Computed values

Crystal & System & Method & Lattice parameter a [Å] & c lattice constant [Å] & ρ [g/cm³] & Average distance from each atom to its closest neighbor [Å] & Shortest S–X distance (X in the first shell) [Å] & Longest S–neighbour distance in the first coordination sphere [Å] & measured \\
\hline
rhombohedral beta-CuCNS & +1% uniaxial strain along [11-20] & DFT (r2SCAN) & 3.783 & 16.36 & 2.965 & 1.469 & 1.662 & 1.662 & unstrained CuCNS (β, 3R, R3m): a = 3.856, c = 16.453 Å (single crystal, X-ray diffraction); unstrained CuCNS (phase not stated): density 2843 kg/m³ (298 K) \\